Simulation summary

According to HSE06 ΔSCF on r2SCAN+rVV10 geometries, an N atom (bonded to 3 H, and to Zr of the surface; donating an H bond to O) of intact adsorbed NH3 on clean m-ZrO2(-111) (adsorbate coverage of 0.75 per nm²) (remark: not checked against measurements) has a core-level N 1s binding-energy shift (relative to N bonded to 3 H in gaseous NH3) of 0.02 eV.

At the transition-state theory on r2SCAN+rVV10 level, the reaction AsH3(g) + Cl* → AsH2* + HCl(g) (exchange with a surface group; the molecule's H atom bonds to the surface group's Cl atom, and the rest of the molecule stays on the surface) at a surface Ga atom on otherwise clean GaAs(111)A-2×2 (H bonded to a neighbouring As, A = 1.66 nm² per cell) (remark: not checked against measurements; the products lie above the transition state) shows a log10 of the rate of crossing the barrier in s⁻¹ (from the gas at 1 Torr, per free site, 400 °C) of -2.8, a log10 of the rate of crossing the barrier in s⁻¹ (from the gas at 1 Torr, per free site, 550 °C) of -1.8, a log10 of the rate of crossing the barrier in s⁻¹ (from the gas at 1 Torr, per free site, 700 °C) of -1.0, a log10 of the rate constant of crossing the barrier in s⁻¹ (from the adsorbed state, 400 °C) of 3.3, a log10 of the rate constant of crossing the barrier in s⁻¹ (from the adsorbed state, 550 °C) of 4.9 and a log10 of the rate constant of crossing the barrier in s⁻¹ (from the adsorbed state, 700 °C) of 6.0.

According to r2SCAN-D4/SMD//B3LYP-D4, the aqueous cleavage of the Si-O bond of Si(OH)2-O in the ring Si(OH)2O(SiH2O)3 (a cluster model of SiO2) by two HF (extra explicit H2O: 3, etchant: 1 mol/L, preassociated, mechanism: associative) (remark: this method missed its lab check; the change with temperature is unreliable) has a log10 of the Eyring rate per bond in s⁻¹ (80 °C, 1 mol/L of preassociated etchant) of 3.7.

According to r2SCAN with a full core hole, an O atom (of a hydroxyl; neighbours Ga at 1.85 Å (which has 4 O), Zn at 2.00 Å (4 O), Zn at 2.32 Å (5 O); H at 1.002 Å; 1.0 Å from the defect) at interstitial H (charge +1; as a hydroxyl; nearest metals Zn at 2.2 Å, Ga at 2.5 Å, Zn at 2.5 Å, Zn at 2.9 Å and Ga at 3.0 Å) in a-Ga-Zn-O (cation ratio Ga:Zn = 1:2) (broadening = 1 eV, energy calibrated to expt. ZnO peak) (remark: such values missed their lab check; a learned potential made the glass) has an onset of the O K-edge absorption (where the cross-section reaches 0.25 Mb) of 533.87 eV, a centroid of the O K-edge absorption (over 528 to 548 eV) of 539.92 eV and a peak energy of the O K-edge absorption (the only peak) of 539.1 eV.

At the DFT-r2SCAN level, a defect pair of a substitutional germanium impurity at the yttrium site and a substitutional germanium impurity at the yttrium site in C-type yttrium(III) oxide (net charge 0, two Y sites with Y–O bond lengths of 2.25–2.33 Å (×6) and 2.28 Å (×6) respectively) (remark: such values missed their lab check) shows an initial-state O 1s binding-energy shift from the perfect crystal (one atom 1.6 Å from the defect's centre, the lower in value of 2 sorts there) of 0.13 eV, an initial-state O 1s binding-energy shift from the perfect crystal (one atom 1.6 Å from the defect's centre, the higher in value of 2 sorts there) of 0.49 eV, an initial-state O 1s binding-energy shift from the perfect crystal (one atom 2.5 Å from the defect's centre) of 1.06 eV, an initial-state O 1s binding-energy shift from the perfect crystal (one atom 2.7 Å from the defect's centre) of 1.10 eV, an initial-state O 1s binding-energy shift from the perfect crystal (one atom 3.0 Å from the defect's centre) of 0.27 eV and an initial-state O 1s binding-energy shift from the perfect crystal (one atom 3.2 Å from the defect's centre) of -0.68 eV.

According to HSE06 on r2SCAN geometries, an In atom (bonded to 6 O; 3.21 Å from the defect) at an O vacancy with one H 2.2 Å away (charge -1; as H on metal; the missing O was bonded to 2 In and 1 Ga; the metals nearest to the vacant site are In at 1.4 Å, In at 1.9 Å, Ga at 2.9 Å, Zn at 3.0 Å and Ga at 3.1 Å) in low-density amorphous InGaZnO4 (5.53 g/cm³) (remark: such values missed their lab check, which had only other elements; a learned potential made the glass; it may ionize in a larger cell; metals trap two of the electrons, and in HSE06 such forms are almost never as stable as charge +1) has a quadrupole coupling C_Q of ¹¹⁵In of 279 MHz.

At the PBEsol ΔSCF on r2SCAN+rVV10 geometries level, a C atom (bonded to 3 H and N; C-N 1.47 Å; one of 4 alike) of intact adsorbed Sn(NMe2)4 on pristine aluminum (111) substrate (adsorbate coverage of 0.91 per nm²) (remark: its lab check passed, but had no case like this; partly dissociated, with a bond stretched by over 18%; at best metastable, as a reacted form is lower) shows a core-level C 1s binding energy (from the Fermi level, calibrated to one measured line) of 285.35 eV.

At the transition-state theory on rev-vdW-DF2//r2SCAN+rVV10 level, the etch step NF3(g) → F (on 1 W) + NF2 (on 1 O) (NF3 breaking its N-F bond) on bare monoclinic WO3(001) (1.08 nm² cell) (remark: not checked against measurements) shows a log10 of the rate of crossing the barrier in s⁻¹ (from the gas at 1 Torr, per free site, 25 °C) of -4.9, a log10 of the rate of crossing the barrier in s⁻¹ (from the gas at 1 Torr, per free site, 250 °C) of -2.3, a log10 of the rate of crossing the barrier in s⁻¹ (from the gas at 1 Torr, per free site, 600 °C) of -0.7, a log10 of the rate constant of crossing the barrier in s⁻¹ (from the adsorbed state, 25 °C) of 2.3, a log10 of the rate constant of crossing the barrier in s⁻¹ (from the adsorbed state, 250 °C) of 6.6 and a log10 of the rate constant of crossing the barrier in s⁻¹ (from the adsorbed state, 600 °C) of 8.9.

At the PBEsol on r2SCAN geometries level, an extra V atom in amorphous Ta36Si14N50 (relaxed from the largest voids, mean over sites) (remark: not checked against measurements; a learned potential made the glass; the glass settled further at some sites; an estimate, as the glass settled further at some sites) shows a solution energy (against bulk V) of -0.56 eV.

At the DD-RSH-CAM level, silicon at an interstitial site in α-bismuth triselenide shows a distance from the Si atom to its nearest neighbour, Se (charge +4) of 2.26 Å and a distance from the Si atom to its nearest neighbour, Se (charge +2) of 2.31 Å.

At the HSE06//r2SCAN+rVV10 level, initially bare α-Al2O3(1-102), after replacing 8.2 O per nm² by S (1.22 nm² cell) (remark: a rebuilt layer, which a real surface needn't reach) shows a shift of the vacuum level from the unmodified surface (against the potential deep in the slab) of 2.24 eV.

According to optB88-vdW//rev-vdW-DF2, OH adsorbed on C-precovered Rh(211) with 7.5 C atoms per nm² (1.07 nm² surface supercell) (remark: the same calculation in rev-vdW-DF2 missed its lab check on clean surfaces; the surface itself rearranges; the search may have missed a lower arrangement of the layer; may include a further rebuilding of the surface) has a formation energy (against H2O(g) and H2(g)) of -0.31 eV and a change in adsorption energy from the clean surface (positive if weaker) of 0.31 eV.

According to PBEsol ΔSCF on r2SCAN+rVV10 geometries, a surface W atom (bonded to 10 W, and to N of the adsorbate; 0.1 Å above the adsorbate-free surface's top heavy atom; one of 3 alike) beside intact adsorbed benzotriazole on bare W(110) (coverage 0.88 per nm²) (remark: its lab check passed, but had no case like this) has a core-level W 4f7/2 binding energy (from the Fermi level, calibrated to one measured line) of 31.34 eV and a core-level W 4f7/2 binding-energy shift (relative to the substrate's own line) of -0.05 eV.

At the ωB97M-V/SMD//B3LYP-D4 level, the aqueous oxidation of the Si-P bond of SiH2(OH)-PH2 (a cluster model of phosphorus-doped silicon) by H2SO5 (3 further explicit waters, etchant at 1 mol/L, its parts already together, multistep oxidation) (remark: this method missed its lab check) shows a Gibbs energy of the reactant complex relative to the separated reactants (25 °C) of 17.9 kJ/mol, a Gibbs energy of the first transition state relative to the separated reactants (P-O forms, O-O breaks and H transfer, 25 °C) of 88.7 kJ/mol, a Gibbs energy of the first intermediate relative to the separated reactants (with the bond whole after the oxidant has split, 25 °C) of -311.0 kJ/mol, a Gibbs energy of the second intermediate relative to the separated reactants (with the bond whole after the oxidant has split, 25 °C) of -323.1 kJ/mol, a Gibbs energy of the third transition state relative to the separated reactants (Si-O forms and H transfer, 25 °C) of -310.4 kJ/mol and a Gibbs energy of the third intermediate relative to the separated reactants (adduct after the oxidant has split, 25 °C) of -345.2 kJ/mol.

At the DD-PBE0 on HSE06 geometries level, a substitutional iron dopant in carbon (space group Fd-3m) (charge -1, spin 1/2, about C3v symmetry, nucleus: C with 4 C at 1.52 to 1.55 Å, 3.97 Å from the atom with the most spin, mean of 3 alike) shows an isotropic ¹³C hyperfine coupling a of 11.5 MHz, an axial ¹³C hyperfine coupling b (A∥ = a + 2b) of 1.04 MHz and a net spin on the atom (in its Voronoi cell) of 0.008 electrons.

At the DFT-r2SCAN level, a defect pair of a silicon-on-hafnium antisite and hydrogen at an interstitial site in hafnium orthosilicate (space group I4_1/amd) (net charge -1 e) (remark: such values missed their lab check) shows an initial-state O 1s binding-energy shift from the perfect crystal (one atom 2.5 Å from the defect's centre) of -1.02 eV and an initial-state O 1s binding-energy shift from the perfect crystal (one atom 2.6 Å from the defect's centre) of -1.35 eV.